CaPt4Ge2 in P42/mnm, (001) surface, 3.9 Å film
functional: r²SCAN+SOC
N(E) within ~0.2 eV of EF: 0.560 states/eV per atom

MnAl, (100)-cut slab, about 8 Å thick, orientation given in the ordered crystal's axes, with gallium in place of the outermost aluminum
functional: DFT (LDA)
N(E) within ~0.2 eV of EF: 0.803 states/eV per atom
DOS spin polarization near EF: -32.92 %
largest single-site spin moment (m_max): 2.564 Bohr magnetons